Calculated properties

Task: estimate the HSE06 on r2SCAN geometries result for an O atom (bonded to 1 In, 2 Ga and 1 Zn; 3.93 Å from the defect) at an O vacancy holding one H (charge -1; as H on metal; the missing O was bonded to 1 In and 2 Ga; nearest metals Ga at 1.6 Å, In at 2.3 Å, Ga at 2.6 Å, Zn at 3.5 Å and Ga at 3.5 Å) in underdense amorphous InGaZnO4 of density 5.53 g/cm³ (remark: such values missed their lab check; a learned potential made the glass; metals trap two of the electrons, and in HSE06 such forms are almost never as stable as charge +1; includes a lasting rearrangement of the glass).
Answer: quadrupole coupling C_Q of ¹⁷O 4.04 MHz

Q: What does LAK on r2SCAN geometries give for an O atom (bonded to 3 Ga; 3.53 Å from the defect) at interstitial H (charge +1; as a hydroxyl; nearest metals Ga at 2.5 Å, Ga at 2.6 Å, Ga at 2.9 Å, Ga at 3.0 Å and Ga at 3.3 Å) in non-crystalline Ga2O3 (remark: such values missed their lab check; a learned potential made the glass)?
A: The quadrupole coupling C_Q of ¹⁷O is 5.68 MHz.

Q: What does LAK on r2SCAN geometries give for an O atom (bonded to 2 In and 1 Ga; 2.40 Å from the defect) at interstitial H (charge +1; as a hydroxyl; nearest metals Zn at 2.5 Å, In at 2.7 Å, In at 2.8 Å, In at 3.2 Å and In at 3.2 Å) in In-Ga-Zn oxide (amorphous, 2:1:1 metal atomic ratio) (remark: such values missed their lab check; a learned potential made the glass)?
A: The quadrupole coupling C_Q of ¹⁷O is 3.66 MHz.

Q: What does HSE06 on r2SCAN geometries give for an O atom (bonded to 2 In and 2 Zn at 1.95 to 2.44 Å) in In-Ga-Zn oxide (amorphous, 3:1:2 metal atomic ratio) (no defects, quench #3) (remark: such values missed their lab check; a learned potential made the glass)?
A: The quadrupole coupling C_Q of ¹⁷O is 2.97 MHz.

Q: What does HSE06 on r2SCAN geometries give for an O atom (bonded to 1 In and 2 Ga; 2.69 Å from the defect) at interstitial H (charge -1; as a hydroxyl; nearest metals Ga at 2.3 Å, Zn at 2.3 Å, In at 2.6 Å, Ga at 2.8 Å and Ga at 3.0 Å) in amorphous In-Ga-Zn oxide (In:Ga:Zn = 1:2:1) (remark: such values missed their lab check; a learned potential made the glass; it may ionize in a larger cell; metals trap two of the electrons, and in HSE06 such forms are almost never as stable as charge +1)?
A: The quadrupole coupling C_Q of ¹⁷O is 4.33 MHz.

Task: estimate the LAK on r2SCAN geometries result for an O atom (neighbours Zn at 1.96 Å (which has 4 O), Zn at 2.07 Å (4 O), In at 2.08 Å (5 O), In at 2.15 Å (5 O); 2.89 Å from the defect) at interstitial H (charge -1; as H on metal; nearest metals Ga at 1.6 Å, Zn at 2.1 Å, Zn at 3.0 Å, In at 3.2 Å and Zn at 3.3 Å) in In-Ga-Zn oxide (amorphous, 1:1:2 metal atomic ratio) (remark: such values missed their lab check; a learned potential made the glass; usually not the lowest form at this charge; includes a lasting rearrangement of the glass).
Answer: quadrupole coupling C_Q of ¹⁷O 2.49 MHz and field-gradient asymmetry η 0.26